Computed values

- amorphous HfO2 with 6.7 F atoms/nm², surface Hf atom (bonded to 6 O, and to F of the adsorbate; 4.0 Å below the adsorbate-free surface's top heavy atom) beside reacted ClF3 (split into ClF2 (on Hf) and F (on Hf)), 0.84 nm⁻² coverage: r2SCAN ΔSCF on r2SCAN+rVV10 geometries (remark: its lab check passed, but had no case like this; one small patch, and a learned potential made the glass; the surface is metastable, as it has a lower form; other products may be lower; less sure for a transition metal in a compound) binding energy offset of the hafnium 4f7/2 photoemission peak from the substrate's own peak 0.01 eV, initial-state contribution to the Hf 4f7/2 core-level shift relative to the substrate peak -0.06 eV, final-state contribution to the Hf 4f7/2 core-level shift relative to the substrate peak 0.07 eV